Calculated properties

Mg-Zr co-doped wurtzite AlN with 12.5% Mg and 12.5% Zr on the cation sites, fully relaxed, single Al36Mg6Zr6N48 SQS by r2SCAN+rVV10 → mean Born effective charge of Al (perpendicular to c) 2.59 e, mean Born effective charge of Al (along c) 2.75 e, mean Born effective charge of Zr (perpendicular to c) 3.80 e, mean Born effective charge of Zr (along c) 4.19 e, mean Born effective charge of Mg (perpendicular to c) 1.82 e, mean Born effective charge of Mg (along c) 2.05 e
Y-doped wurtzite Al0.67Sc0.33N with Y on 8.33% of cation sites, (0001) thin film under +1% biaxial strain, one quasirandom Al28Sc16Y4N48 supercell by r2SCAN+rVV10 → mean Born effective charge of Al (perpendicular to c) 2.67 e, mean Born effective charge of Al (along c) 2.77 e, mean Born effective charge of Sc (perpendicular to c) 3.00 e, mean Born effective charge of Sc (along c) 3.31 e, mean Born effective charge of Y (perpendicular to c) 3.19 e, mean Born effective charge of Y (along c) 3.40 e
wurtzite AlN with Mg on 12.5% of the cation sites and Zr on 12.5% of the cation sites, with the dopants confined to every second basal plane, stress-free, Al36Mg6Zr6N48 cell by r2SCAN+rVV10 → mean Born effective charge of Al (perpendicular to c) 2.59 e, mean Born effective charge of Al (along c) 2.70 e, mean Born effective charge of Mg (perpendicular to c) 1.87 e, mean Born effective charge of Mg (along c) 1.94 e, mean Born effective charge of Zr (perpendicular to c) 3.90 e, mean Born effective charge of Zr (along c) 4.14 e
Ga-doped wurtzite Al0.67Sc0.33N with Ga on 8.33% of cation sites, (0001) thin film under +1% biaxial strain, one quasirandom Al28Sc16Ga4N48 supercell by r2SCAN+rVV10 → mean Born effective charge of Al (perpendicular to c) 2.65 e, mean Born effective charge of Al (along c) 2.78 e, mean Born effective charge of Sc (perpendicular to c) 3.00 e, mean Born effective charge of Sc (along c) 3.29 e, mean Born effective charge of Ga (perpendicular to c) 2.66 e, mean Born effective charge of Ga (along c) 2.88 e
w-Al0.75Sc0.25N with 6.25% Hf and 2.08% compensating vacancies on the cation sublattice, (0001) thin film under -3% biaxial strain, one quasirandom Al32Sc12Hf3N48 supercell by r2SCAN+rVV10 → mean Born effective charge of Al (perpendicular to c) 2.63 e, mean Born effective charge of Al (along c) 2.72 e, mean Born effective charge of Sc (perpendicular to c) 3.05 e, mean Born effective charge of Sc (along c) 3.27 e, mean Born effective charge of Hf (perpendicular to c) 3.68 e, mean Born effective charge of Hf (along c) 4.50 e
Zn-Ti co-doped wurtzite AlN with 16.7% Zn and 16.7% Ti on the cation sites, (0001) thin film under -3% biaxial strain, one quasirandom Al32Zn8Ti8N48 supercell by r2SCAN+rVV10 → mean Born effective charge of Al (perpendicular to c) 2.67 e, mean Born effective charge of Al (along c) 2.78 e, mean Born effective charge of Zn (perpendicular to c) 1.75 e, mean Born effective charge of Zn (along c) 1.97 e, mean Born effective charge of Ti (perpendicular to c) 3.58 e, mean Born effective charge of Ti (along c) 3.73 e
Mg-Zr co-doped wurtzite AlN with 8.33% Mg and 8.33% Zr on the cation sites, (0001) thin film under +1% biaxial strain, one quasirandom Al40Mg4Zr4N48 supercell by r2SCAN+rVV10 → mean Born effective charge of Al (perpendicular to c) 2.57 e, mean Born effective charge of Al (along c) 2.74 e, mean Born effective charge of Mg (perpendicular to c) 1.83 e, mean Born effective charge of Mg (along c) 2.08 e, mean Born effective charge of Zr (perpendicular to c) 3.79 e, mean Born effective charge of Zr (along c) 4.25 e
aluminum and silicon co-doped monoclinic ZrO2 (P21/c) on 6.25% and 3.12% of cation sites respectively, with 1.56% of O sites vacant for charge compensation, fully relaxed, single Zr29Al2SiO63 SQS by r2SCAN+rVV10 (remark: the monoclinic phase is strongly distorted) → mean Born effective charge of Al 3.41 e, mean Born effective charge of Zr 5.22 e, mean Born effective charge of Si 3.97 e, mean Born effective charge of O -2.57 e
polar Pca2₁ phase of HfO2 with 12.5 cat.% Al and compensating vacancies on 3.12% of O sites, fully relaxed, single Hf28Al4O62 SQS by r2SCAN+rVV10 (remark: a more distorted form of the stress-free polar phase is lower) → mean Born effective charge of Al 3.28 e, mean Born effective charge of Hf 5.10 e, mean Born effective charge of O -2.52 e
B-doped wurtzite AlN with B on 16.7% of cation sites, (0001) thin film under 0% biaxial strain, one quasirandom Al40B8N48 supercell by r2SCAN+rVV10 → mean Born effective charge of Al (perpendicular to c) 2.54 e, mean Born effective charge of Al (along c) 2.72 e, mean Born effective charge of B (perpendicular to c) 2.31 e, mean Born effective charge of B (along c) 2.32 e, mean Born effective charge of N (perpendicular to c) -2.50 e, mean Born effective charge of N (along c) -2.65 e
polar orthorhombic (Pca21) ZrO2 with Al on 6.25% of the cation sites and compensating vacancies on 1.56% of the O sites, (111) film at +1% biaxial strain, one quasi-random Zr30Al2O63 cell by r2SCAN+rVV10 → mean Born effective charge of Al 3.37 e, mean Born effective charge of Zr 5.32 e, mean Born effective charge of O -2.64 e
polar orthorhombic (Pca21) ZrO2 with Al on 6.25% of the cation sites and Ta on 6.25% of the cation sites, (001) film at 0% biaxial strain, one quasi-random Zr28Al2Ta2O64 cell by r2SCAN+rVV10 → mean Born effective charge of Al 3.46 e, mean Born effective charge of Zr 5.35 e, mean Born effective charge of Ta 6.24 e, mean Born effective charge of O -2.65 e
Al-doped tetragonal ZrO2 (P42/nmc, 12.5% cation substitution, 3.12% of O sites vacant for charge compensation) with dopants sequentially filling adjacent cation planes perpendicular to the b axis of the polar phase, Zr28Al4O62 periodic cell, no epitaxial constraint, relaxed lattice by r2SCAN+rVV10 → mean Born effective charge of Al 3.22 e, mean Born effective charge of Zr 5.31 e, mean Born effective charge of O -2.61 e
Nd-doped wurtzite AlN with Nd on 8.33% of cation sites, fully relaxed, single Al44Nd4N48 SQS by r2SCAN+rVV10 → mean Born effective charge of Al (perpendicular to c) 2.57 e, mean Born effective charge of Al (along c) 2.72 e, mean Born effective charge of Nd (perpendicular to c) 3.43 e, mean Born effective charge of Nd (along c) 3.53 e, mean Born effective charge of N (perpendicular to c) -2.64 e, mean Born effective charge of N (along c) -2.78 e
Mg-Ti co-doped wurtzite AlN with 8.33% Mg and 8.33% Ti on the cation sites, (0001) thin film under +3% biaxial strain, one quasirandom Al40Mg4Ti4N48 supercell by r2SCAN+rVV10 → mean Born effective charge of Al (perpendicular to c) 2.59 e, mean Born effective charge of Al (along c) 2.80 e, mean Born effective charge of Mg (perpendicular to c) 1.82 e, mean Born effective charge of Mg (along c) 2.17 e, mean Born effective charge of Ti (perpendicular to c) 3.40 e, mean Born effective charge of Ti (along c) 4.00 e
polar Pca2₁ phase of Hf0.5Zr0.5O2 with 6.25 cat.% Al and compensating vacancies on 1.56% of O sites, (001) thin film under +1% biaxial strain, one quasirandom Hf15Zr15Al2O63 supercell by r2SCAN+rVV10 → mean Born effective charge of Al 3.35 e, mean Born effective charge of Hf 5.20 e, mean Born effective charge of Zr 5.28 e, mean Born effective charge of O -2.60 e